DFT results

1. the gas-phase dissociative ionization e⁻ + CF3OCHF2 → CHF2OCF2 + F⁺ + 2 e⁻, parent molecule: difluoromethyl trifluoromethyl ether: CCSD(T)//ωB97X-D3(BJ) thermochemical reaction threshold ΔE(0 K) 22.77 eV